Task: estimate the SCAN result for TiZrSe₃Te (P3m1) (remark: doubtful: it includes the strain energy of another functional's geometry).
Answer: ΔH_f -1.3 eV/atom

Q: What does PBE0 give for Ge2Sn2S3Se (R3m) (+1.12% shear strain between [1-100] and [0001]) (remark: doubtful: it relaxed to a cell whose proportions differ from the given one's by over 8%)?
A: The E(ε) − E(0) is 0.182 meV per atom and the tangential stress is 0.226 GPa.

Task: estimate the r2SCAN result for OsB (I4₁md).
Answer: resistivity ρ at 300 K 23 micro-ohm cm

Task: estimate the PBEsol result for rock-salt SnTe (Fm3̄m) (-0.75% [001] uniaxial strain).
Answer: calculated electronic band gap 0.0 eV
Measurements on unstrained SnTe (NaCl type, Fm-3m) find a band gap of 0.18 eV (300 K).

Q: What does HSE06 give for Mg2B (P-3m1)?
A: The ΔH_f is -0.1 eV/atom.

Task: estimate the PBEsol result for Lu₃MgO (Pm3̄m) (constrained to the MgLa₃O lattice).
Answer: DOS near E_F (about ±0.2 eV) 0.793 states/eV per atom, orientationally averaged unscreened plasma frequency 3.283 eV and orientation-averaged ρλ product 18.38 10⁻¹⁶ Ω m²

Task: estimate the r2SCAN result for Ba₂GeO₄ (Ama2) (remark: without LO-TO splitting).
Answer: highest phonon wavenumber at q = 0 (without LO–TO splitting) 742 cm-1

Task: estimate the r2SCAN result for Hf2GaN (P63/mmc).
Answer: DOS near E_F (about ±0.2 eV) 0.279 states/eV per atom